DFT results

Crystal  Space group  Case  observed  Functional  Remark  Calculated band gap [eV]
monoclinic AlGe₂V₈ (110)  #12  7.9 Å thick film  -  WC  -  0.00
orthorhombic Ni₈Si₂Zn (001)  #71  5.3 Å thick film  -  DFT-HSE06  -  0.00
orthorhombic Pt₃Sb₂ (110)  #72  22.3 Å thick film  -  DFT-r2SCAN  -  0.00
tetragonal CuHfPd (100)  #107  8.4 Å thick film  -  HSEsol  -  0.00
tetragonal BCaCo₂P (100)  #107  5.4 Å thick film  -  DFT-HSE06  -  0.00
CsZnAs  P-6m2  (11-20) surface, 8.4 Å film  -  HISS+SOC  -  1.98
tetragonal AgBaSb (100)  #109  7.1 Å thick film  -  DFT-r2SCAN  -  0.00
tetragonal Co₂PdSi₂  #127  -  -  vdW-DF-C09  -  0.00
monoclinic Au₅Ga₂Zn₂ (110)  #12  7.8 Å thick film  -  DFT-HSE06  -  0.00
hexagonal Ba₅Cd₃Zn₃  #187  -  -  DFT-PBEsol  -  0.00
Ru₃V  -  (111)-oriented slab, thickness ≈ 9 Å, Ir substituted for the outermost Ru  -  DFT-r2SCAN  -  0.00
Al₂NiPt  -  (110)-oriented slab, thickness ≈ 8 Å, Ti substituted for the outermost Al  -  HSEsol  -  0.00
tetragonal Co₄Ga₅Rh  #123  -  -  DFT-r2SCAN  -  0.00
tetragonal Ca₄LaSe₅  #139  -  -  HISS  -  0.00
ZrTiCu  -  (110) film, about 9 Å thick, with Ag for the outermost Cu  -  DFT-HSE06  -  0.00
monoclinic Cu₅Pd₇ (100)  #12  10.8 Å thick film  -  HSE12s  -  0.00
rhombohedral Ag₃Cu  #166  -  -  DFT-HSE06  -  0.00
Y2RuFe3  P63/mmc  (10-10) surface, 8.7 Å film  -  DFT-HSE06  -  0.00
orthorhombic Cd₄Se₂Te₃Zn (010)  #44  6.6 Å thick film  -  sX-LDA  -  1.75
rhombohedral Se₆Sn₂V  #148  two-dimensional crystal, 1-layer  -  optB88-vdW  -  0.00
hexagonal IrNi₅ (101̄0)  #189  11.3 Å thick film  -  DFT-HSE06  -  0.00
rhombohedral AlGaHfMgO₆  #146  -  -  DFT-r2SCAN  -  5.44
Ni3Si  Pm-3m  (311) surface, 6.3 Å film  bulk Ni3Si (Pm-3m): band gap 0 eV (metallic, no gap)  DFT-HSE06  -  0.00
Ga3TeSeS  Cm  sheet, 1 layer  -  DFT-r2SCAN  -  1.89
cubic Rh₃Ru (111)  #221  8.7 Å thick film  -  DFT-HSE06  -  0.00
tetragonal Al₅Fe₂Ti (100)  #139  3.9 Å thick film  -  HSE12s  -  0.00
monoclinic SSe₃SnTi  #8  two-dimensional crystal, 1-layer  -  r2SCAN+D3(BJ)  -  0.00
tetragonal B₄HfTi (100)  #119  9.5 Å thick film  -  HSE03  -  0.00
monoclinic Cd₃S₄Se₂Zn₃  #8  -  -  BEEF-vdW  -  1.01
monoclinic Ge₄SSe₃Sn₄Te₄  #6  -  -  PBE0  doubtful  1.01
Cu2HfS3  P21/m  (010) surface, 5.5 Å film  -  r2SCAN+D3(BJ)  -  0.36
Ta2VSi2  P4/mbm  (100) surface, 12.9 Å film  -  DFT-PBEsol  -  0.00